Simulation summary

Formula & Symmetry & System & Functional & Remark & Result \\
\hline
α-cristobalite SiO2(101) with 4.9 single silanols per nm² & - & band of the C-H stretch of CH3 bonded to N (the lower in wavenumber of 2 such; one mode per cell) at the reacting site after the step La-O-H* + Hf(NMe2)4 → La-O-Hf(NMe2)3* + HNMe2 (earlier: LaCp3 binds at O-H and loses Cp as CpH, then H2O replaces the grafted group's Cp with OH, releasing CpH (twice)), 1.6 nm² cell & rev-vdW-DF2 & such values missed their lab check in r2SCAN+rVV10; other bonds also changed, which the equation doesn't show; the product may have lower forms & harmonic vibrational wavenumber ν̃ 2828 cm^-1 \\
In-Ga-Zn oxide (amorphous, 2:1:3 metal atomic ratio) & - & O atom (bonded to 2 In and 2 Zn; 3.27 Å from the defect) at an O vacancy holding two H (charge +2; as one H on metal and a hydroxyl; the missing O was bonded to 1 Ga and 3 Zn; nearest metals Zn at 1.9 Å, Zn at 2.0 Å, Zn at 2.3 Å, Ga at 3.1 Å and Zn at 3.4 Å) & LAK on r2SCAN geometries & such values missed their lab check; a learned potential made the glass & ¹⁷O QCC (C_Q) 1.42 MHz \\
bare Ag(100) & - & recoil ejection of Ag from the surface, kick along the outward normal to the Ag atom, which has 8 Ag-Ag bonds to the surface and is outermost, 1.33 nm² cell at 0 K & PBEsol on r2SCAN geometries & the same calculation in r2SCAN missed its lab check on differences between elements' cohesive energies & single-point removal energy of neutral Ag with no geometry optimization 3.68 eV \\
thermal atomic layer deposition of Rh on the (111) face of rhodium from (η4-buta-1,3-diene)(η5-cyclopentadienyl)rhodium(I) and then H2O & - & doses: 10 Pa for 2 s then 100 Pa for 10 s, with 5 s purges & a mean-field microkinetic model on r2SCAN+rVV10//rev-vdW-DF2 (worse than guessing on published processes) & this model missed its lab check; the precursor already loosens a ligand as it lands; the model has no sink for the precursor's carbon, so any that stays limits growth; the slab's lower magnetic state isn't used; no growth of Rh, with solid C favoured; that may be false, as this functional puts deposition too far uphill & net per-cycle Rh growth at 300 °C 0.0092 atoms/nm² \\
TiN(111), with a full layer of O in the places of the next N & - & one impact of a neutral 25 eV Ar atom, normal incidence, impact parameter 0.46 Å to O (0.9 Å above the top) and 1.34 Å to Ti (at the top), slab at 0 K, depths below the host's highest atom, negative above it & r2SCAN molecular dynamics & one trajectory, not a mean & slab kinetic energy at 210.9 fs 8.90 eV; slab kinetic energy at 253 fs 6.81 eV \\
In-Ga-Zn oxide (amorphous, 3:1:1 metal atomic ratio) & - & O atom (neighbours Ga at 1.86 Å (which has 4 O), In at 2.03 Å (4 O), Zn at 2.07 Å (4 O); 2.88 Å from the defect) at an O vacancy (charge +2; the missing O was bonded to 4 In; nearest metals In at 2.2 Å, In at 2.5 Å, In at 2.6 Å, In at 2.7 Å and In at 3.1 Å) & LAK ΔSCF on r2SCAN geometries & not checked against measurements; a learned potential made the glass; without the cell's charged background, about 0.2 eV higher per unit of positive charge & O 1s core-level shift (CLS) from the mean O binding energy in the pristine film 0.75 eV \\
reactant-side complex (gas-phase ligand exchange, HfH3F + BH3 → HfH4 + BH2F) & - & spin singlet & r2SCAN-D4//ωB97X-D3(BJ) & not checked against measurements & ΔH_298 with respect to the isolated reactants -247.3 kJ mol⁻¹ \\
a-InGaO (In:Ga = 2:1) & - & O atom (bonded to 2 In and 1 Ga at 1.86 to 2.12 Å), sample 7, generated by quenching, no defect introduced & LAK on r2SCAN geometries & such values missed their lab check; a learned potential made the glass & ¹⁷O QCC (C_Q) 3.98 MHz \\
Al3Cu2 & P-3m1 & C at a vacancy of Cu near Cu on Al's site, single substitution at one Al site, Wyckoff 2d & LAK + defect scattering theory & not checked against measurements; may depend on the cell's size & direction-averaged residual resistivity per atomic percent in the dilute limit 38.8 μΩ cm per at.% \\
gaseous MoCp2 & - & name: bis(cyclopentadienyl)molybdenum & binary-encounter-Bethe (BEB) theory on G0W0 levels//ωB97X-D3(BJ) & not checked against measurements & Maxwell-averaged electron ionisation rate coefficient ⟨σv⟩ at Te = 2 eV 3.2e-15 m³/s; Maxwell-averaged electron ionisation rate coefficient ⟨σv⟩ at Te = 3 eV 1.5e-14 m³/s; Maxwell-averaged electron ionisation rate coefficient ⟨σv⟩ at Te = 5 eV 6.8e-14 m³/s; Maxwell-averaged electron ionisation rate coefficient ⟨σv⟩ at Te = 10 eV 2.7e-13 m³/s \\
amorphous In-Zn oxide (In:Zn = 5:1) & - & In atom (bonded to 6 O; to 7 O without the defect; 2.93 Å from the defect) at interstitial H (charge -1; as a hydroxyl; nearest metals Zn at 2.4 Å, In at 2.6 Å, In at 2.6 Å, In at 2.7 Å and In at 2.9 Å) & HSE06 on r2SCAN geometries & such values missed their lab check, which had only other elements; a learned potential made the glass; metals trap two of the electrons, and in HSE06 such forms are almost never as stable as charge +1; includes a lasting rearrangement of the glass & C_Q (e²qQ/h) of ¹¹⁵In 194 MHz \\
In-Ga-Zn oxide (amorphous, 1:2:1 metal atomic ratio) & - & O atom (neighbours Ga at 1.85 Å (which has 4 O), In at 2.10 Å (6 O), In at 2.11 Å (6 O)), pristine structure from quench run 6, 1 eV line broadening, absolute energy scale set by the measured peak of ZnO & LAK with a full core hole on r2SCAN geometries & not checked against measurements; a learned potential made the glass & O K-edge absorption cross section at the 1st of 2 peaks 1.05 Mb; O K-edge XAS peak cross-section (peak 2 of 2) 0.70 Mb \\
W/o-ZrO2/W stack in short circuit ((001)-oriented Pca2_1 film, (110)-oriented metal) & - & 8 cation planes thick, bcc W strained to fit the film, abrupt single-domain model, polarization counted from cubic fluorite, with 1/2 H added for each outermost cation at its top interface, polarized away from the top interface, planes counted from the interface that the polarization points away from & r2SCAN+rVV10 & not checked against measurements & average cation Bader charge in cation layer 7 2.67 e; average cation Bader charge in cation layer 8 2.29 e \\
HfO2 & Pca21 & Al on Hf's site next to N on O's site, charge +3, spin 1/2, on the O site with 3 Hf at a mean 2.10 Å, about C1 symmetry, nucleus: Hf with 7 O at 2.08 to 2.28 Å, 3.01 Å from the atom with the most spin & HSE06 & the electron may be partly the host's own; the isotropic part lacks core polarization & isotropic component of the ¹⁷⁷Hf hyperfine tensor 5.81 MHz; ¹⁷⁷Hf anisotropic hyperfine parameter b (A∥ = a + 2b) 0.89 MHz \\
F on O's site in amorphous Ga-Zn oxide (Ga:Zn = 1:1) & - & at an O site originally bonded to Ga at 1.85 Å, Ga at 1.89 Å, Zn at 2.12 Å, Zn at 2.25 Å & r2SCAN & a learned potential made the glass; not checked against measurements; one site in one model & reaction energy for filling the oxygen vacancy with ½F2 (charge state 0 → +1, Fermi level at the CBM, negative if favorable) -4.46 eV; reaction energy for filling the oxygen vacancy with ½F2 (charge state +2 → +1, Fermi level at the CBM, negative if favorable) -4.87 eV \\
clean alpha-Al2O3 (1-102) & - & etch step SF4(g) → F (on 1 Al) + SF3 (on 1 O) (SF4 breaking its S-F bond), in-plane cell area of 1.22 nm² & HSE06-D3(BJ)//r2SCAN+rVV10 & - & theoretical pre-reaction bandgap of the thin slab with surface states 5.75 eV; vacuum-referenced highest occupied eigenvalue of the slab prior to the step -7.39 eV; lowest unoccupied level of the slab relative to the vacuum level before reaction -1.64 eV; theoretical band gap of the thin slab with adsorbed products, including surface states 5.23 eV \\
In DB (neighbors: 2 P, 1 O) near the Al2O3/InP(001) interface (In-terminated InP) & - & 0.5 Å into the InP from interface 1, the upper cation-terminated (001) face of InP against Al2O3, total charge 0, reaction: In• + H2 → In-H + H & HISS & one path at one site in one model; not checked against measurements & ΔE_rxn (separated reactants → separated products) 1.67 eV \\
bare Mo(110) & - & Hf atom (in C14H20HfO; bonded to O, H and 7 C, and to Mo of the surface) of reacted Hf(MeCp)2Me(OMe) (rearranged), coverage 0.65 per nm² & r2SCAN ΔSCF on r2SCAN+rVV10 geometries & not checked against measurements; other products may be lower; less sure for a transition metal in a compound & core-level Hf 4f7/2 binding-energy shift (relative to Hf bonded to O and 11 C in gaseous Hf(MeCp)2Me(OMe), after adding the adsorbate-free surface's work function) -0.84 eV; initial-state part of the Hf 4f7/2 shift (relative to Hf bonded to O and 11 C in gaseous Hf(MeCp)2Me(OMe), after adding the adsorbate-free surface's work function) 1.48 eV; final-state (screening) part of the Hf 4f7/2 shift (relative to Hf bonded to O and 11 C in gaseous Hf(MeCp)2Me(OMe), after adding the adsorbate-free surface's work function) -2.32 eV \\
the aqueous cleavage of the Si-O bond of Si(OSiH3)3-OSiH3 (a cluster model of SiO2) by F⁻ with NH4⁺ & - & 3 further explicit waters, etchant at 1 mol/L, its parts already together, associative path & ωB97M-V/SMD//B3LYP-D4 & this method missed its lab check & electronic energy of the entrance-channel complex relative to the separated-reactant asymptote -33.1 kJ mol⁻¹; electronic energy change from the separated reactants to the first transition state (forming the Si-F bond) -36.3 kJ mol⁻¹; relative electronic energy of the adduct intermediate (separated reactants set to zero) -56.5 kJ mol⁻¹; TS2 electronic energy (Si-O bond breaks, vs. free reactants) -0.9 kJ mol⁻¹; relative electronic energy of the product complex (separated reactants set to zero) -49.2 kJ mol⁻¹ \\
amorphous In-Ga oxide (In:Ga = 1:1) & - & O atom (bonded to 2 In and 1 Ga; 2.38 Å from the defect) at interstitial H (charge -1; as H on metal; nearest metals Ga at 1.7 Å, In at 1.9 Å, Ga at 2.9 Å, Ga at 3.0 Å and In at 3.5 Å) & LAK on r2SCAN geometries & such values missed their lab check; a learned potential made the glass; usually not the lowest form at this charge & ¹⁷O QCC (C_Q) 2.82 MHz \\
pyridine adsorbed on Si(100)-(2×1), with one Br on each dimer atom & - & associative (non-dissociative) adsorption at 0.85 nm⁻² & rev-vdW-DF2//r2SCAN+rVV10 & not checked against measurements & energy of adsorption, negative when adsorption is favorable -0.31 eV \\
Rh2 cluster adsorbed on clean RuO2(110) & - & lowest-lying isomer found, unreacted with the support & r2SCAN+rVV10 & this method missed its lab check; the intact adatom is only metastable; the slab's magnetism may be an artefact & energy gain per atom on clustering of isolated adatoms (positive if clustering is favorable) 0.47 eV; single-atom removal energy, referenced to an isolated adatom on the surface 0.93 eV \\
Y2O3(111) (bixbyite, clean surface) & - & Cl atom (bonded to Mo, and to Y of the surface; Cl-Mo 2.42 Å, Cl-surface Y 3.08 Å) of intact adsorbed MoO2Cl2, coverage 0.52 × 10¹⁴ cm⁻² & r2SCAN on r2SCAN+rVV10 geometries & partly dissociated, with a bond stretched by over 18%; at best metastable, as a reacted form is lower & ground-state q_Bader(Cl) -0.64 e; q_Bader(Cl) with the core hole (hole charge included) 0.04 e; extra electrons in the adsorbate's Bader volumes with the core hole relative to the ground state (overestimate of charge transfer) 0.24 \\
ligand redistribution Al(CH3)2Cl(g) + BBr3(g) → Al(CH3)BrCl(g) + BBr2CH3(g) & - & - & transition-state theory with Eckart tunneling on CCSD(T)//ωB97X-D3(BJ) & not checked against measurements; its basis overbinds saddles with such heavy atoms, so the barrier is probably too low & log10 of the high-pressure-limit rate constant (cm³ molecule⁻¹ s⁻¹) at 100 °C -17.7; log10 of the high-pressure-limit rate constant (cm³ molecule⁻¹ s⁻¹) at 200 °C -17.2; log10 of the high-pressure-limit rate constant (cm³ molecule⁻¹ s⁻¹) at 300 °C -16.8; log10 of the high-pressure-limit rate constant (cm³ molecule⁻¹ s⁻¹) at 400 °C -16.5 \\
loss of one O atom from adsorbed O3 to the Ir(111) surface, leaving O2* and O*, at an oxygen precoverage of 5.8 atoms per nm² & - & A = 1.03 nm² & r2SCAN+rVV10//rev-vdW-DF2 & the same calculation in rev-vdW-DF2 missed its lab check on clean surfaces' barriers; any barrier to entering the layer is left out; no saddle was found on the path & maximum energy along the proposed reaction path, relative to the gas-phase reactant -2.87 eV \\
HfZrO4 & Pc & Ga on Hf's site next to Ta on Hf's site, polar orthorhombic phase, Hf and Zr in alternate (001) planes, charge -1, spin 1/2, about C1 symmetry, nucleus: O with 1 Ga at 2.06 Å, 2 Zr at 2.16 to 2.29 Å and 1 Ta at 2.25 Å, 2.25 Å from the atom with the most spin & HSE06 & - & ¹⁷O hyperfine coupling (Axx + Ayy + Azz)/3 -0.06 MHz; axial component of the ¹⁷O hyperfine tensor, (A∥ − A_iso)/2 -3.88 MHz; ¹⁷O quadrupole coupling constant -2.16 MHz; nuclear quadrupole coupling asymmetry η 0.09; spin density integrated over the atom's Voronoi cell 0.036 electrons; p-projected spin magnetization within the atom's PAW sphere 0.009 electrons \\
an extra Ag atom in amorphous Al3O3N & - & charge 0, mean over cells & HSE06 on r2SCAN geometries & not checked against measurements; a learned potential made the glass & migration barrier over 10 Å from the lowest-energy site 2.28 eV \\
single hydrogen atom at an oxygen vacancy site in amorphous In-W-Zn oxide, cation ratio In:W:Zn = 3:1:2 & - & mean across sites, EF at CBM, reservoirs ½O2 and ½H2 & HSE06 (relaxed in HSE06) & a learned potential made the glass; not checked against measurements; single trapped electrons weren't searched, and may be lower in hybrids & formation energy in charge state +1 3.39 eV \\
a-GaZnO (Ga:Zn = 2:1) & - & O atom (bonded to 2 Ga and 1 Zn; 3.15 Å from the defect) at an O vacancy holding one H (charge +1; as H on metal; the missing O was bonded to 2 Ga and 1 Zn; nearest metals Ga at 1.7 Å, Zn at 1.8 Å, Ga at 3.0 Å, Zn at 3.3 Å and Ga at 3.5 Å) & r2SCAN & not checked against measurements; a learned potential made the glass; without the cell's charged background, about 0.2 eV higher per unit of positive charge; with the core hole its sign may differ & O 1s BE shift (initial state only) vs. mean O BE of the defect-free film -0.17 eV; defect-induced initial-state shift in the O 1s binding energy of the same atom 0.08 eV \\
anatase TiO2(001) hydroxylated to 4.7 terminal OH groups/nm² & - & surface Ti atom (bonded to 6 O; 1.5 Å below the adsorbate-free surface's top heavy atom) beside intact adsorbed EtCOOH, coverage 0.78 × 10¹⁴ cm⁻² & r2SCAN ΔSCF on r2SCAN+rVV10 geometries & the real surface's full reconstruction is left out; less sure for a transition metal in a compound & titanium 2p3/2 core-electron binding energy shift (ΔCEBE) from the same level in the substrate -0.41 eV; Ti 2p3/2 XPS shift due to initial-state effects, measured from the substrate's own peak -0.76 eV; Ti 2p3/2 final-state shift vs. the substrate line 0.35 eV \\
(111) face of bare nickel & - & ordered monolayer of the thiol C8H18S (R-SH → RS* + ½ H2, R = octyl), packing density 3.85 molecules/nm², 1 per supercell & optB88-vdW on rev-vdW-DF2 geometries & this kind of calculation missed its lab check; such changes were mostly too negative; noisy by about 0.05 eV & overlayer-induced change in work function ΔW -1.33 eV \\
aqueous Ge(OH)-OGeOH + H2O2 reaction (Ge–O cleaved, etchant O–O bond preserved, GeO cluster model) & - & with 3 extra explicit water molecules and 1 M etchant, via an associative route & ωB97M-V/C-PCM//B3LYP-D4 & this method missed its lab check; no saddle was found, so a constrained structure stands in for it & relative Gibbs energy of TS1 (Ge-O formation, 25 °C, separated reactants taken as zero) 38.2 kJ mol⁻¹; Gibbs energy of the third transition state relative to the separated reactants (Ge-O forms and Ge-O breaks, 25 °C) 27.6 kJ/mol \\